r2SCAN+rVV10 gives CuRa2PoO6 in Fm-3m a mean density of states in a window of roughly ±0.4 eV centred on EF of 0.293 states/eV per atom.